gaseous Cu(hfac)2(OH2), hfac: hexafluoroacetylacetonato
functional: PBE0-D3(BJ)
electric dipole moment: 2.75 D
highest occupied molecular orbital eigenvalue, ε$_{HOMO}$: -7.84 eV
calculated ε$_{LUMO}$ − ε$_{HOMO}$: 4.83 eV
E$_{ZPVE}$: 418.2 kJ/mol
standard molar entropy at 298 K: 791 J/(mol K)
harmonic wavenumber of the strongest infrared band: 1239 cm⁻¹

gaseous Sc(NiPr2)3
functional: PBE0-D3(BJ)
electric dipole moment: 2.53 D
highest occupied molecular orbital eigenvalue, ε$_{HOMO}$: -5.11 eV
calculated ε$_{LUMO}$ − ε$_{HOMO}$: 4.72 eV
E$_{ZPVE}$: 1528.5 kJ/mol
standard molar entropy at 298 K: 780 J/(mol K)
harmonic wavenumber of the strongest infrared band: 3118 cm⁻¹

gaseous TiF(OH)3
functional: PBE0-D3(BJ)
electric dipole moment: 3.50 D
highest occupied molecular orbital eigenvalue, ε$_{HOMO}$: -9.60 eV
calculated ε$_{LUMO}$ − ε$_{HOMO}$: 8.08 eV
E$_{ZPVE}$: 107.5 kJ/mol
standard molar entropy at 298 K: 358 J/(mol K)
harmonic wavenumber of the strongest infrared band: 787 cm⁻¹

isolated H⁰–Ca⁰ atom pair, lowest electronic state found, positive if the Ca end is positive
functional: scalar-relativistic r2SCAN
electric dipole moment μ(r = 0.05 Å): 0.41 D
electric dipole moment μ(r = 0.07 Å): 0.62 D
electric dipole moment μ(r = 0.1 Å): 0.73 D
electric dipole moment μ(r = 0.125 Å): 0.44 D
electric dipole moment μ(r = 0.15 Å): 0.90 D
electric dipole moment μ(r = 0.2 Å): 0.82 D

gaseous Cr(acac)2, name: bis(acetylacetonato)chromium
functional: ωB97M-V without VV10//ωB97X-D3(BJ)
electric dipole moment: 0.00 D

isolated Na⁰–Ir⁰ atom pair, lowest electronic state found, positive if the Ir end is positive
functional: scalar-relativistic r2SCAN
electric dipole moment μ(r = 2 Å): -5.09 D
electric dipole moment μ(r = 2.2 Å): -5.50 D

gaseous TaCl5(OH2)
functional: PBE0-D3(BJ)
electric dipole moment: 3.19 D
highest occupied molecular orbital eigenvalue, ε$_{HOMO}$: -8.57 eV
calculated ε$_{LUMO}$ − ε$_{HOMO}$: 5.23 eV
E$_{ZPVE}$: 84.1 kJ/mol
standard molar entropy at 298 K: 458 J/(mol K)
harmonic wavenumber of the strongest infrared band: 362 cm⁻¹

gaseous MgCl(SMe)
functional: PBE0-D3(BJ)
electric dipole moment: 1.70 D
highest occupied molecular orbital eigenvalue, ε$_{HOMO}$: -6.81 eV
calculated ε$_{LUMO}$ − ε$_{HOMO}$: 5.26 eV
E$_{ZPVE}$: 105.4 kJ/mol
standard molar entropy at 298 K: 343 J/(mol K)
harmonic wavenumber of the strongest infrared band: 584 cm⁻¹

an isolated pair of neutral Cu and Mo atoms, lowest electronic state found, positive if the Mo end is positive
functional: scalar-relativistic r2SCAN
electric dipole moment μ(r = 0.3 Å): -0.28 D
electric dipole moment μ(r = 0.35 Å): -0.20 D
electric dipole moment μ(r = 0.4 Å): 0.78 D
electric dipole moment μ(r = 0.45 Å): 0.95 D
electric dipole moment μ(r = 0.5 Å): 1.34 D
electric dipole moment μ(r = 0.6 Å): 3.62 D

gaseous SiH3F
functional: PBE0-D3(BJ)
μ: 1.30 D
orbital energy of the HOMO, ε$_{HOMO}$: -9.79 eV
calculated HOMO–LUMO separation: 9.32 eV
zero-point energy, E$_{ZPE}$: 71.4 kJ/mol
standard molar entropy at 298 K: 239 J/(mol K)

gaseous BMe2(OH2), name: aquadimethylboron
functional: ωB97M-V without VV10//ωB97X-D3(BJ)
electric dipole moment: 3.22 D

isolated N⁰–Cu⁰ atom pair, lowest electronic state found, positive if the Cu end is positive
functional: scalar-relativistic r2SCAN
electric dipole moment μ(r = 0.9 Å): 0.24 D
electric dipole moment μ(r = 1 Å): -0.43 D
electric dipole moment μ(r = 1.1 Å): 0.52 D
electric dipole moment μ(r = 1.2 Å): 1.35 D
electric dipole moment μ(r = 1.3 Å): 2.02 D
electric dipole moment μ(r = 1.4 Å): 2.52 D

isolated Cu⁰–Ir⁰ atom pair, lowest electronic state found, positive if the Ir end is positive
functional: scalar-relativistic r2SCAN
electric dipole moment μ(r = 0.35 Å): -0.03 D
electric dipole moment μ(r = 0.4 Å): 1.41 D
electric dipole moment μ(r = 0.45 Å): 2.45 D
electric dipole moment μ(r = 0.5 Å): 3.34 D
electric dipole moment μ(r = 0.6 Å): 3.23 D
electric dipole moment μ(r = 0.7 Å): 3.15 D

gaseous CuCl(vtms), name: chloro(vinyltrimethylsilane)copper
functional: ωB97M-V without VV10//ωB97X-D3(BJ)
electric dipole moment: 6.24 D

gaseous SnCl(OH)3, name: chlorotrihydroxotin
functional: ωB97M-V without VV10//ωB97X-D3(BJ)
electric dipole moment: 1.27 D

isolated Zn⁰–Au⁰ atom pair, lowest electronic state found, positive if the Au end is positive
functional: scalar-relativistic r2SCAN
electric dipole moment μ(r = 0.35 Å): -1.28 D
electric dipole moment μ(r = 0.4 Å): -2.50 D
electric dipole moment μ(r = 0.45 Å): -3.08 D
electric dipole moment μ(r = 0.5 Å): -2.40 D
electric dipole moment μ(r = 0.6 Å): -1.71 D
electric dipole moment μ(r = 0.7 Å): -0.92 D